Computed values

Compound, Space group, Method, Result
potassium silver tantalum sulfide (K2AgTaS4), Fddd, r²SCAN + spin-orbit coupling, spin splitting of the valence band 0.00 meV; VB spin-splitting coefficient α 0.00 eV Å; spin splitting ΔCB 0.00 meV; conduction-band spin-splitting coefficient α 0.00 eV Å
Na2Ca3B5O8(SO4)2(OH)2Cl, C2/c, r²SCAN + spin-orbit coupling, spin splitting of the valence band 0.00 meV; VB spin-splitting coefficient α 0.00 eV Å; spin splitting ΔCB 0.00 meV; conduction-band spin-splitting coefficient α 0.00 eV Å
La3AsO6, Cmc21, r²SCAN + spin-orbit coupling, spin splitting of the valence band 0.00 meV; spin splitting ΔCB 18 meV
C4H6ClLiO6, P-1, r²SCAN + spin-orbit coupling, spin splitting of the valence band 0.00 meV; VB spin-splitting coefficient α 0.00 eV Å; spin splitting ΔCB 0.00 meV; conduction-band spin-splitting coefficient α 0.00 eV Å
BaS2O7, P-1, r²SCAN + spin-orbit coupling, spin splitting of the valence band 0.00 meV; VB spin-splitting coefficient α 0.00 eV Å; spin splitting ΔCB 0.00 meV; conduction-band spin-splitting coefficient α 0.00 eV Å
scandium gallium aluminum sulfide (ScGa2AlS6), C2/c, r²SCAN + spin-orbit coupling, spin splitting of the valence band 0.00 meV; VB spin-splitting coefficient α 0.00 eV Å; spin splitting ΔCB 0.00 meV; conduction-band spin-splitting coefficient α 0.00 eV Å
ordered Mg0.5Cd0.5O, R3m, r²SCAN + spin-orbit coupling, spin splitting of the valence band 0.00 meV; spin splitting ΔCB 0.00 meV
Tl2ThAs2O6, C2/m, r²SCAN + spin-orbit coupling, spin splitting of the valence band 0.00 meV; VB spin-splitting coefficient α 0.00 eV Å; spin splitting ΔCB 0.00 meV; conduction-band spin-splitting coefficient α 0.00 eV Å
C22H28Cd3N2O14P2, P-1, r²SCAN + spin-orbit coupling, spin splitting of the valence band 0.00 meV; VB spin-splitting coefficient α 0.00 eV Å; spin splitting ΔCB 0.00 meV; conduction-band spin-splitting coefficient α 0.00 eV Å
CaSiP2, P4_12_12, r²SCAN + spin-orbit coupling, spin splitting of the valence band 0.00 meV; spin splitting ΔCB 0.00 meV
copper platinum iridium sulfide (CuPtIrS4), Imma, r²SCAN + spin-orbit coupling, spin splitting of the valence band 0.00 meV; VB spin-splitting coefficient α 0.00 eV Å; spin splitting ΔCB 0.00 meV; conduction-band spin-splitting coefficient α 0.00 eV Å
PdSe2Cl2, C2/m, r²SCAN + spin-orbit coupling, spin splitting of the valence band 0.00 meV; VB spin-splitting coefficient α 0.00 eV Å; spin splitting ΔCB 0.00 meV; conduction-band spin-splitting coefficient α 0.00 eV Å
cesium potassium thallium fluoride (Cs2KTlF6), C2/m, r²SCAN + spin-orbit coupling, spin splitting of the valence band 0.00 meV; VB spin-splitting coefficient α 0.00 eV Å; spin splitting ΔCB 0.00 meV; conduction-band spin-splitting coefficient α 0.00 eV Å
CsKLiH3, P21/m, r²SCAN + spin-orbit coupling, spin splitting of the valence band 0.00 meV; VB spin-splitting coefficient α 0.00 eV Å; spin splitting ΔCB 0.00 meV; conduction-band spin-splitting coefficient α 0.00 eV Å
C10H16N2O4, P2_1/c, r²SCAN + spin-orbit coupling, spin splitting of the valence band 0.00 meV; VB spin-splitting coefficient α 0.00 eV Å; spin splitting ΔCB 0.00 meV; conduction-band spin-splitting coefficient α 0.00 eV Å
ordered Rb0.5K0.5SnBi, P3m1, r²SCAN + spin-orbit coupling, spin splitting of the valence band 120 meV; spin splitting ΔCB 6 meV; conduction-band spin-splitting coefficient α 0.17 eV Å
rubidium magnesium fluoride (Rb4MgF6), R-3c, r²SCAN + spin-orbit coupling, spin splitting of the valence band 0.00 meV; VB spin-splitting coefficient α 0.00 eV Å; spin splitting ΔCB 0.00 meV; conduction-band spin-splitting coefficient α 0.00 eV Å
indium zirconium fluoride (InZrF5), P2_1/c, r²SCAN + spin-orbit coupling, spin splitting of the valence band 0.00 meV; VB spin-splitting coefficient α 0.00 eV Å; spin splitting ΔCB 0.00 meV; conduction-band spin-splitting coefficient α 0.00 eV Å
calcium tantalum niobium oxide (CaTaNbO6), P-31c, r²SCAN + spin-orbit coupling, spin splitting of the valence band 0.00 meV; VB spin-splitting coefficient α 0.00 eV Å; spin splitting ΔCB 0.00 meV; conduction-band spin-splitting coefficient α 0.00 eV Å
ordered Rb1.5K0.5TlBr3, C2/m, r²SCAN + spin-orbit coupling, spin splitting of the valence band 0.00 meV; VB spin-splitting coefficient α 0.00 eV Å; spin splitting ΔCB 0.00 meV; conduction-band spin-splitting coefficient α 0.00 eV Å
ordered K1.5Na0.5S, Ibam, r²SCAN + spin-orbit coupling, spin splitting of the valence band 0.00 meV; VB spin-splitting coefficient α 0.00 eV Å; spin splitting ΔCB 0.00 meV; conduction-band spin-splitting coefficient α 0.00 eV Å
platinum tin oxide (Pt2SnO6), C2/m, r²SCAN + spin-orbit coupling, spin splitting of the valence band 0.00 meV; VB spin-splitting coefficient α 0.00 eV Å; spin splitting ΔCB 0.00 meV; conduction-band spin-splitting coefficient α 0.00 eV Å
bismuth sulfide (Bi2S3), C2/m, r²SCAN + spin-orbit coupling, spin splitting of the valence band 0.00 meV; VB spin-splitting coefficient α 0.00 eV Å; spin splitting ΔCB 0.00 meV; conduction-band spin-splitting coefficient α 0.00 eV Å
C13H16O4, P21, r²SCAN + spin-orbit coupling, spin splitting of the valence band 0.00 meV; spin splitting ΔCB 0.00 meV